crystal  space group  method  result
tetragonal copper monoiodide  -  r2SCAN with spin-orbit coupling  spin splitting at the valence edge in r2SCAN 0.000 meV; Rashba coefficient of the valence edge in r2SCAN 0.00 eV Å; spin splitting at the conduction edge in r2SCAN 0.000 meV; Rashba coefficient of the conduction edge in r2SCAN 0.00 eV Å; valley splitting of the valence edge in r2SCAN 0.000 meV
α-GeTe  R3m  r2SCAN with spin-orbit coupling  spin splitting at the valence edge in r2SCAN 147 meV; spin splitting at the conduction edge in r2SCAN 40 meV; Rashba coefficient of the conduction edge in r2SCAN 1.05 eV Å; share of the conduction edge's spins on one axis in r2SCAN 85 %; overall share of the conduction edge's spins on one axis in r2SCAN 50 %